DFT results

Formula; Space group; Case; Theory; Remark; Result
K3ZnH5; I4/mcm; -; r2SCAN meta-GGA; -; "strongest infrared line 603 cm-1; strongest infrared line's intensity 4150 km/mol; total infrared intensity 9762 km/mol; highest polar longitudinal frequency 1558 cm-1"
hexagonal ZrTe; P-6m2; hole-type charge carriers; r2SCAN with spin–orbit coupling; The undoped crystal's own electrons and holes change the coefficient by 10 μV/K or more up to 10²⁰ per cm³ at 300 K, up to 10²⁰ at 600 K and up to 10²¹ at 900 K, and the second set's often at heavier doping and lower temperature too. Those values hang on the overlap, and on giving electrons and holes the same relaxation time. r2SCAN can close a real gap. HSE06 gives these bands no gap; "Seebeck coefficient at 600 K (doping 1e+18 per cm³) 42 μV/K; Seebeck coefficient at 600 K (doping 1e+19 per cm³) 43 μV/K; Seebeck coefficient at 600 K (doping 1e+20 per cm³) 53 μV/K; Seebeck coefficient at 600 K (doping 1e+21 per cm³) 55 μV/K"